First-principles data

Crystal, Space group, Theory, Remark, Electron band mass [m0]
Li6YLuP4, C2/m, HSE06 hybrid DFT, doubtful, 0.32
Pb6SSe3Te2, C2/m, HSE06 hybrid DFT, doubtful, 0.16
InGa3Al2N6, C222, r2SCAN meta-GGA, -, 0.21
CsNO2, Amm2, HSEsol, doubtful, 2.27
MgZn2WN4, I-42m, DFT (PBEsol), -, 0.60
Ba2AuP, Fm-3m, TASK, -, 0.21
RbLi2Sb, R3m, WC, -, 0.16
CsRbLi2Te2, P4mm, DFT (PBEsol), -, 0.24
Rb2NaLiS2, P-4m2, r2SCAN meta-GGA, -, 0.32
Mg4Zn4Se3S5, P1, DFT (PBEsol), -, 0.19
Mg2SnGeAs4, I-4, DFT-LDA, -, 0.05
CuNO3, R-3c, DFT (PBEsol), -, 1.39
Ca3Mg2Cu2As4, P-3m1, HLE17, -, 0.44
RaMgSbH, P3m1, mTASK, -, 0.34
Cs2HfCl4Br2, I4/mmm, DFT (PBEsol), doubtful, 1.61
Sn3SbO4F3, R3, DFT (PBEsol), -, 1.60
Hg3SbI3, Pm, r2SCAN meta-GGA, -, 0.08
CsNaMg2Bi2, P4mm, DFT (PBEsol), doubtful: the gap is so narrow that the bands may be inverted, 0.06
Pb2SrS3, P-3m1, r2SCAN meta-GGA, -, 0.26
BeCdSi2P4, I-4, r2SCAN+D3(BJ), -, 0.34
Rb2Ag2ThS4, C2/m, mTASK, -, 1.05
BaGaBi, P3m1, mTASK, -, 0.26
LuSbO4, C2/m, optB88-vdW, -, 0.51
Li3Nb3Fe2OsSn3, Imm2, DFT (PBEsol), doubtful, 0.39